α-cristobalite SiO2(101) surface with 4.9 single silanol groups per nm², band of the torsion of OH bonded to Si (2 modes per cell) at the reacting site after the step O-H* + Hf(OMe)4 → O-Hf(OMe)3* + MeOH, 1.6 nm² cell | DFT-PBEsol (remark: such values missed their lab check in r2SCAN+rVV10; the product may have lower forms) | intensity-weighted band centre (harmonic) 816 cm-1
amorphous-phase InGaZnO4, In atom (neighbours O at 2.05, 2.09, 2.12, 2.12 and 2.23 Å; nearest metal Zn at 2.97 Å), defect-free, quenched sample 3 | HSE06 ΔSCF on r2SCAN geometries (remark: not checked against measurements; a learned potential made the glass) | In 3d XPS binding energy shift vs. the mean over In atoms in the defect-free film -0.05 eV
Mo thermal ALD on the Mo(110) surface with Mo(acac)3 as the precursor and Al(CH3)3 as the co-reactant, doses: 10 Pa for 2 s then 100 Pa for 10 s, with 5 s purges, acac: acetylacetonate | a mean-field microkinetic model on RPBE//rev-vdW-DF2 (worse than guessing on published processes) (remark: this model missed its lab check; the precursor already loosens a ligand as it lands; the model has no sink for the precursor's carbon, so any that stays limits growth; no growth of Mo, with solid Al2O3 favoured; that may be false, as this functional puts deposition too far uphill) | net Mo deposition per ALD cycle at 300 °C 0.00 atoms/nm²
CHCCHC/Ru(10-11) | RPBE//rev-vdW-DF2 (remark: the same calculation in rev-vdW-DF2 missed its lab check) | formation energy w.r.t. CH4(g) + H2(g) 4.72 eV
hydroxylated monoclinic HfO2(-111), with 2.3 terminal OH and 2.3 bridging OH per nm², surface O atom (bonded to 2 Hf, and to Ru of the adsorbate; 0.7 Å below the adsorbate-free surface's top heavy atom) beside the adsorbed product of the step O-H* + Ru(EtCp)2 → O-Ru(EtCp)* + EtCpH, coverage 0.76 per nm² | r2SCAN+rVV10 (remark: the product may have lower forms) | smallest bond length d(O–Hf) 2.04 Å | maximum O–Hf bond length 2.06 Å | bond length between surface O and adsorbate Ru 2.10 Å